DFT results

We ran LDA on Cs2NaLi2Br5 (space group #1) (Cm-type ordering) (remark: doubtful: it includes the strain energy of another functional's geometry) and found that its E − E(C2/m ordering) is 45.79 meV/atom.
When SrCa2In2As4 (space group P1) (P1 order) is calculated with PBEsol+D3 (remark: doubtful: it includes the strain energy of another functional's geometry), the E − E(C2/m ordering) is -6.462 meV/atom.
We ran HSE06 on VMoB3 (space group #38) (Amm2 ordering, 39% unlike pairs) (remark: doubtful: it includes the strain energy of another functional's geometry) and found that its E − E(C2/m ordering) is 20.32 meV/atom.
We ran rev-vdW-DF2 on Mg2ZnCdO4 (space group P-1) (remark: doubtful: it includes the strain energy of another functional's geometry) and found that its E − E(C2/m ordering) is 3.981 meV/atom.
We ran SevenNet-l3i5+D3(BJ) (machine-learned potential) on Hf2ZrSnS8 (space group P-1) (P-1 order) and found that its E − E(C2/m ordering) is 0.807 meV/atom.
When Sc2IrNi2Pt (space group #2) is calculated with BEEF-vdW (remark: doubtful: it includes the strain energy of another functional's geometry), the E − E(C2/m ordering) is 0.023 meV/atom.